First-principles data

According to optB86b-vdW on r²SCAN geometries, Be on Al's site in NbAl3 [I4/mmm] (the lowest of the inequivalent sites, rich limits set by the pure elements or spontaneous vacancies, ignoring other compounds) (remark: not checked against measurements) has a defect formation energy of dissolved Be, Nb-rich chemical potentials, bulk Be reference of 0.14 eV and a defect formation energy of dissolved Be, Al-rich chemical potentials, bulk Be reference of 0.70 eV.
According to binary-encounter-Bethe (BEB) theory on G0W0 levels//ωB97X-D3(BJ), gaseous CFI (name: fluoroiodomethylene) (remark: not checked against measurements) has an ionization rate constant K_iz for Maxwellian electrons at T_e = 2 eV of 3e-16 m³/s, an ionization rate constant K_iz for Maxwellian electrons at T_e = 3 eV of 2.3e-15 m³/s, an ionization rate constant K_iz for Maxwellian electrons at T_e = 5 eV of 1.4e-14 m³/s and an ionization rate constant K_iz for Maxwellian electrons at T_e = 10 eV of 6.3e-14 m³/s.
At the r²SCAN+rVV10 level, one Ar atom on suspended 1H-MoS₂ monolayer with a closest-spaced top–bottom pair of S vacancies (remark: r2SCAN+rVV10 missed its lab check on the few such cases measured; bonds of the sheet break open; new bonds form within the sheet) shows a ΔE_TS for permeation (vs. free gas) of 6.24 eV and a permeation barrier from the physisorbed state of 6.39 eV.
According to r²SCAN, substitutional Ge on the P site at the B-core 30° Shockley partial in BP [F4̄3m] (Burgers vector 1/6⟨112⟩, line along ⟨110⟩, glide plane (111), core structure: glide set, with its core atoms paired along the line, one defect per 12.8 Å of line) (remark: not checked against measurements; includes the potential of a charged line, which depends on the cell) has a charge transition level ε(0/-1) at the dislocation core, relative to the bulk VBM of 0.35 eV.
According to r²SCAN+rVV10, a single Fe atom adsorbed at a close-packed step of Ni(100) (remark: this method missed its lab check on metal adatoms) has a step-foot adsorption energy, E_ads = E(slab+atom) − E(slab) − E(atom) of -4.903 eV.
According to DD-r²SCAN, Au on Si's site next to interstitial C in diamond cubic Si [Fd-3m] (net spin 2 μB at charge +1 and 1 μB at charge 0) (remark: the same atoms are lower as another defect; the spin is unsure; such values missed their lab check) has a vertical emission energy for radiative electron capture at charge state +1 of 0.94 eV, a vertical optical ionization energy, electron to the conduction band, initial charge state 0 of 1.10 eV and a vertical hole photoionization energy of the defect in charge state +1 of 0.21 eV.
According to HSE06 on r²SCAN+rVV10 geometries, La-substituted polar orthorhombic ZrO₂ with La on 6.25% of cation sites and 1.56% of the O sites vacant to compensate it (ε_xx = ε_yy = -3% referred to the polar phase's (001) plane, this phase's own lowest-energy orientation, one SQS realization, Zr₃₀La₂O₆₃) (remark: not checked against measurements) has a calculated band gap (counting any defect levels) of 5.02 eV.
At the LAK on r²SCAN geometries level, an O atom (bonded to 1 In, 2 Ga and 1 Zn; 3.29 Å from the defect) at an O vacancy (charge +2; the missing O was bonded to 2 In, 1 Ga and 1 Zn; nearest metals In at 2.3 Å, In at 2.5 Å, Ga at 2.5 Å, Zn at 2.5 Å and In at 3.3 Å) in amorphous multicomponent oxide with In, Ga and Zn cations in a mole ratio of 1:2:1 (remark: such values missed their lab check; a learned potential made the glass) shows an oxygen-17 quadrupolar coupling C_Q of -2.45 MHz.